DFT (LDA) run on rock-salt chromium monocarbide, under biaxial strain of +1.6% in the (110) plane, other dimensions fixed finished: density of states within about 0.2 eV of the Fermi level = 1.092 states/eV per atom, mean Fermi velocity = 3.064 10⁵ m/s, largest spin moment on one atom = 0.002 μB
r²SCAN+SOC run on VWGe4 in C2/m finished: density of states within about 0.2 eV of the Fermi level = 0.360 states/eV per atom